Computed values

LDA predicts that a two-dimensional crystal of arsenic (As) has a vacuum work function of 4.15 eV.

r2SCAN predicts that ordered NiGe<sub>0.5</sub>Si<sub>0.5</sub> (Pmn2<sub>1</sub>, orthorhombic) (remark: doubtful: it includes the strain energy of another functional's geometry) has an E<sub>form</sub> of -0.36 eV/atom.

PET-OMat-S (machine-learned potential) gives FeLi<sub>2</sub>O<sub>3</sub> (Cmc2<sub>1</sub>, orthorhombic) ((100) plane strained biaxially by +1%) a strain-induced change in total energy of 1.007 meV/atom and an average in-plane stress (tensile positive) of 1.403 GPa.

WC gives WCd<sub>2</sub>ZnN<sub>4</sub> (Pc, monoclinic) a m<sub>e</sub>* of 0.75 m₀.

GW (G0W0@LDA) gives zinc-blende indium(III) phosphide (F-43m, cubic) ((001) plane strained biaxially by +2%) a calculated bandgap energy of 1.04 eV. In the lab, unstrained InP (sphalerite, F-43m) shows a band gap of 1.3 eV.

r2SCAN predicts that MoSiC<sub>2</sub> (P3m1, trigonal) ((10-10) plane strained biaxially by +1%) has a cell parameter along the c axis of 5.599 Å, a calculated density of 5.220 g/cm^3, an average distance from each atom to its closest neighbor of 1.937 Å, a minimum distance from Si to its nearest neighbors of 1.882 Å, a first-shell Si bond distance (max.) of 1.953 Å and an out-of-plane strain normal to (10-10) of -0.668 %.

PBEsol gives Zr<sub>3</sub>Si<sub>3</sub>P<sub>8</sub> (P-6, hexagonal) (under an applied pressure of 5 GPa) a volumetric change of -5.826 %.

PBEsol gives cubic LaAlO3 (Pm-3m) (-0.75% biaxial strain in the (001) plane) a calculated density of 6.686 g/cm^3, an average distance from each atom to its closest neighbor of 2.031 Å, a minimum distance from O to its nearest neighbors of 1.871 Å, a first-shell O bond distance (max.) of 1.896 Å and an out-of-plane strain normal to (001) of 0.560 %. In experiments on unstrained LaAlO3 (rhombohedral perovskite, R-3c), the density is 6.51 g/cm³.

PBEsol gives RbSrInP2 (P-4m2) (on the lattice of RbCaInP2) an average distance from each atom to its closest neighbor of 2.884 Å and an average distance from the Sr site to its 4 nearest neighbors of 2.781 Å.

PBEsol predicts that ZrCrCN (P4/mmm, tetragonal) has an elastic constant C<sub>12</sub> of 179.2 GPa, an elastic constant C<sub>13</sub> of 104.0 GPa, an elastic constant C<sub>33</sub> of 447.9 GPa, an elastic constant C<sub>44</sub> of 125.7 GPa, a largest local spin magnetic moment μ<sub>spin</sub> of 1.991 μ_B and a Poisson's ratio (Voigt–Reuss–Hill average) of 0.234.

SevenNet-l3i5 (machine-learned potential) predicts that NiCo<sub>3</sub>Si<sub>8</sub> (Pmmm, orthorhombic) has a volume per atom of 12.9 A^3/atom.

r2SCAN predicts that sodium chromium oxide (NaCrO<sub>2</sub>) (C2/m, monoclinic) (ε = +3% along [001], all other strain components zero) has a net magnetization of 0.00 μ_B/atom.

GW (G0W0@PBE) predicts that lanthanum yttriate (LaYO<sub>3</sub>) (P3m1, trigonal) has a calculated bandgap energy of 5.87 eV.

PBE gives Al<sub>2</sub>GaSc<sub>4</sub>N<sub>7</sub> (R3m, rhombohedral) (at the lattice parameters of Sc<sub>4</sub>InAl<sub>2</sub>N<sub>7</sub>) an average distance from each atom to its closest neighbor of 2.197 Å and an average distance from the Ga site to its 6 nearest neighbors of 2.193 Å.

PBEsol predicts that diamond cubic elemental silicon (Fd-3m, cubic) has a Poisson's ratio (Voigt–Reuss–Hill average) of 0.232, an empirically estimated Vickers hardness of 9.244 GPa, a longitudinal sound velocity v<sub>l</sub> (polycrystalline) of 8.697 km/s, a S-wave velocity of the polycrystalline material of 5.140 km/s and a Debye characteristic temperature from elastic data of 623.3 K. Experiment gives Si (Fd-3m) a Poisson's ratio of 0.27 (diamond, single crystal, 300 K), a Knoop hardness of 1150 kgf/mm², or 11.28 GPa (diamond, 300 K), a longitudinal speed of sound of 8429 m/s, a transverse speed of sound of 5.39 km/s (single crystal) and a Debye temperature of 647 K.

HSE06@PBE predicts that GeZn5O6 (P3m1) has a calculated E<sub>g</sub>^dir of 2.439 eV.